DFT results

Crystal  Space group  Case  Method  Remark  Result
Zr3TiMoC5  No. 8  neutral carbon vacancy (site 5 of 5), 30-atom cell  r²SCAN  -  average nearest-neighbor outward relaxation at the defect site 0.180 Å; max. displacement of host atoms 0.283 Å
MgCd5ZnTe7  No. 160  neutral tellurium vacancy (site 7 of 7), 42-atom cell  HSE  -  average nearest-neighbor outward relaxation at the defect site -0.402 Å; max. displacement of host atoms 0.819 Å
YbCu2  No. 194  neutral ytterbium vacancy, 36-atom cell  r²SCAN  -  average nearest-neighbor outward relaxation at the defect site -0.022 Å; max. displacement of host atoms 0.490 Å
Ca2RhZn3  No. 166  neutral zinc vacancy, 24-atom cell  r²SCAN  -  average nearest-neighbor outward relaxation at the defect site 0.044 Å; max. displacement of host atoms 0.137 Å
Zn3Ga2Se6  No. 146  neutral gallium vacancy (site 1 of 2), 44-atom cell  r²SCAN  -  average nearest-neighbor outward relaxation at the defect site -0.120 Å; max. displacement of host atoms 0.171 Å
ScAl2N3  No. 156  neutral aluminum vacancy (site 1 of 4), 48-atom cell  GGA-PBEsol  -  average nearest-neighbor outward relaxation at the defect site 0.306 Å; max. displacement of host atoms 0.366 Å
KBaSb  No. 157  neutral barium vacancy, 27-atom cell  r²SCAN  -  average nearest-neighbor outward relaxation at the defect site -0.060 Å; max. displacement of host atoms 1.003 Å
La6YS8  No. 139  neutral sulfur vacancy (6-fold site), 30-atom cell  r²SCAN  -  average nearest-neighbor outward relaxation at the defect site 0.044 Å; max. displacement of host atoms 0.047 Å
AuSn5Sb4  No. 139  neutral antimony vacancy (site 1 of 2), 30-atom cell  r²SCAN  -  average nearest-neighbor outward relaxation at the defect site -0.156 Å; max. displacement of host atoms 1.044 Å
Ni6In2C  No. 123  neutral nickel vacancy (12-fold site), 36-atom cell  r²SCAN  -  average nearest-neighbor outward relaxation at the defect site -0.003 Å; max. displacement of host atoms 0.175 Å
Sr2Ti2O5  No. 123  neutral titanium vacancy, 36-atom cell  r²SCAN  -  average nearest-neighbor outward relaxation at the defect site 0.146 Å; max. displacement of host atoms 0.327 Å
Sr3HfNb2O9  P4/mmm  neutral Nb vacancy, 30-atom cell  r²SCAN  -  average nearest-neighbor outward relaxation at the defect site 0.104 Å; max. displacement of host atoms 0.316 Å
Zn8S5Se3  R3m  neutral Zn vacancy (site 8 of 8), 48-atom cell  r²SCAN  -  average nearest-neighbor outward relaxation at the defect site -0.035 Å; max. displacement of host atoms 0.183 Å
Pb3Sn2SSe4  No. 139  neutral lead vacancy (next to 4 S and 2 Se), 30-atom cell  r²SCAN  doubtful: the cell, or its vacuum, may be too small for this result  average nearest-neighbor outward relaxation at the defect site 0.018 Å
WCr4Al  No. 216  neutral tungsten-on-chromium antisite, 24-atom cell  r²SCAN  -  average nearest-neighbor outward relaxation at the defect site 0.060 Å; max. displacement of host atoms 0.063 Å
Sr2NiCuAs2  No. 187  neutral copper-on-arsenic antisite (next to 3 Ni), 24-atom cell  r²SCAN  -  average nearest-neighbor outward relaxation at the defect site 0.058 Å; max. displacement of host atoms 0.058 Å
T2-Ta5B2Si  -  neutral tantalum vacancy (4-fold site), 32-atom cell  r²SCAN  -  average nearest-neighbor outward relaxation at the defect site 0.062 Å; max. displacement of host atoms 0.123 Å
Ga3Al4P4As3  No. 160  neutral gallium vacancy (site 3 of 3), 42-atom cell  r²SCAN  -  average nearest-neighbor outward relaxation at the defect site -0.213 Å; max. displacement of host atoms 0.249 Å
Pt2Cu3Al2  R3m  neutral Al vacancy (next to 6 Al and 6 Cu), 28-atom cell  r²SCAN  -  average nearest-neighbor outward relaxation at the defect site 0.002 Å; max. displacement of host atoms 0.045 Å
SrNi2Si2N  No. 139  neutral nickel vacancy, 30-atom cell  r²SCAN  -  average nearest-neighbor outward relaxation at the defect site -0.060 Å; max. displacement of host atoms 0.077 Å
Ga2Al5BAs8  No. 42  neutral gallium vacancy, 32-atom cell  r²SCAN  -  average nearest-neighbor outward relaxation at the defect site -0.175 Å; max. displacement of host atoms 0.228 Å
YScTe  No. 129  neutral scandium-on-yttrium antisite, 24-atom cell  r²SCAN  -  average nearest-neighbor outward relaxation at the defect site -0.044 Å; max. displacement of host atoms 0.045 Å
MnFe3B4  No. 25  neutral manganese-on-iron antisite (site 2 of 3), 32-atom cell  r²SCAN  -  average nearest-neighbor outward relaxation at the defect site 0.001 Å; max. displacement of host atoms 0.005 Å
CdSnO2  No. 1  neutral tin vacancy (site 1 of 3), 24-atom cell  r²SCAN+D3(BJ)  -  average nearest-neighbor outward relaxation at the defect site 0.227 Å; max. displacement of host atoms 0.409 Å
NaBe4As3  No. 123  neutral beryllium vacancy, 64-atom cell  r²SCAN  -  average nearest-neighbor outward relaxation at the defect site -0.026 Å; max. displacement of host atoms 0.176 Å
YIn2SnSe4  P2/m  neutral Sn-on-In antisite (site 1 of 2), 32-atom cell  r²SCAN  -  average nearest-neighbor outward relaxation at the defect site 0.001 Å; max. displacement of host atoms 0.032 Å
TaFeAs  No. 62  neutral tantalum vacancy, 24-atom cell  r²SCAN  -  average nearest-neighbor outward relaxation at the defect site -0.045 Å; max. displacement of host atoms 0.289 Å
LaN2  No. 139  neutral lanthanum vacancy, 24-atom cell  r²SCAN  -  average nearest-neighbor outward relaxation at the defect site 0.035 Å; max. displacement of host atoms 0.082 Å
CsClF2  No. 166  neutral fluorine vacancy, 32-atom cell  r²SCAN  -  average nearest-neighbor outward relaxation at the defect site -0.474 Å; max. displacement of host atoms 0.474 Å
PbCdSn2Se4  Pmmm  neutral Pb-on-Se antisite (next to 2 Cd and 4 Sn), 32-atom cell  r²SCAN  -  average nearest-neighbor outward relaxation at the defect site 0.054 Å; max. displacement of host atoms 0.083 Å
Na2CdGeSe4  No. 82  neutral sodium-on-cadmium antisite, 32-atom cell  GGA-PBEsol  -  average nearest-neighbor outward relaxation at the defect site 0.080 Å; max. displacement of host atoms 1.288 Å
CaCoC2O6  No. 148  neutral calcium-on-cobalt antisite, 40-atom cell  r²SCAN  -  average nearest-neighbor outward relaxation at the defect site 0.156 Å; max. displacement of host atoms 0.179 Å